DFT results

1T-palladium diselenide, ε_[0001] = -2%, uniaxial by HSE06 -> lowest optical phonon at the zone centre (negative if imaginary) 142.8 cm⁻¹
MgLaCuZn (F-43m) by SevenNet-l3i5 (machine-learned potential) -> lowest optical phonon at the zone centre (negative if imaginary) 88.71 cm⁻¹
orthorhombic CoNbPd (Imm2, no. 44) by r2SCAN -> lowest optical phonon at the zone centre (negative if imaginary) 145.1 cm⁻¹
orthorhombic Be3HgSTe3 (Amm2, no. 38) by MACE-MPA-0 (machine-learned potential) -> lowest optical phonon at the zone centre (negative if imaginary) 27.38 cm⁻¹
rhombohedral Ta2W3 (R-3m, no. 166) by PET-OMAD-S (machine-learned potential) -> lowest optical phonon at the zone centre (negative if imaginary) 142.2 cm⁻¹
trigonal platinum ditelluride (PtTe2) (P-3m1, no. 164) by HISS -> lowest optical phonon at the zone centre (negative if imaginary) 130.3 cm⁻¹
HfZrMoCu (F-43m), on the lattice of HfZrMoIr by PBEsol -> lowest optical phonon at the zone centre (negative if imaginary) 150.0 cm⁻¹, electron-phonon coupling constant λ 0.372, electrons' mean free path at 300 K 5.800 nm
monoclinic Cu4ScY (C2/m, no. 12) by HSE06 -> lowest optical phonon at the zone centre (negative if imaginary) 87.71 cm⁻¹
rhombohedral As4BGa2In (R3m, no. 160) by PBEsol -> lowest optical phonon at the zone centre (negative if imaginary) 39.36 cm⁻¹
trigonal S2SeTeTi2 (P3m1, no. 156) by optB88-vdW -> lowest optical phonon at the zone centre (negative if imaginary) 34.26 cm⁻¹
tetragonal F5GaK2 (P4/mmm, no. 123) by r2SCAN+D3(BJ)-ATM -> lowest optical phonon at the zone centre (negative if imaginary) 81.61 cm⁻¹, mean electronic relative permittivity 1.892, long-wavelength refractive index (mean over directions) 1.375, birefringence (extraordinary less ordinary index) 0.027
tetragonal Ag2AuZr (I-4m2, no. 119) by PBEsol -> lowest optical phonon at the zone centre (negative if imaginary) 103.9 cm⁻¹
tetragonal GeHf2 (I4/mcm, no. 140) by rev-vdW-DF2 -> lowest optical phonon at the zone centre (negative if imaginary) 82.53 cm⁻¹
monoclinic F5SrTi (C2/c, no. 15), under 1.5 GPa pressure by PET-OMat-S (machine-learned potential) -> lowest optical phonon at the zone centre (negative if imaginary) 29.03 cm⁻¹
tetragonal Ag5Co (P4/mmm, no. 123) by MACE-MPA-0 (machine-learned potential) -> lowest optical phonon at the zone centre (negative if imaginary) 51.20 cm⁻¹
R-niobium(V) oxide, [001] axis strained by -3%, remaining dimensions unchanged by PBEsol (remark: doubtful) -> lowest optical phonon at the zone centre (negative if imaginary) -52.80 cm⁻¹